| Crystal | Symmetry | Theory | Remark | Enthalpy of formation [eV atom⁻¹] |
|---|---|---|---|---|
| sodium calcium phosphide (NaCaP) | F4̄3m, no. 216 | r2SCAN | - | -1.0 |
| n-decane (C₁₀H₂₂) | - | rVV10 | - | -0.2 |
| lead tin sulfide (Pb₃SnS₄) | Pmn2₁, no. 31 | r2SCAN | - | -0.6 |
| Na₂Sb₂TeSe₃ | P1, no. 1 | PBEsol | - | -0.6 |
| BeGePSb | Cc, no. 9 | PBEsol | - | -0.1 |
| Ca3GeO5 | I4/mcm | r2SCAN | - | -2.8 |
| Pb₂Cd₃SeTe₄ | Cm, no. 8 | PET-MAD-S 1.6 (machine-learned potential) | - | -0.5 |
| CdZn₄Se₃Te₂ | Cm, no. 8 | LDA | doubtful: it includes the strain energy of another functional's geometry | -0.5 |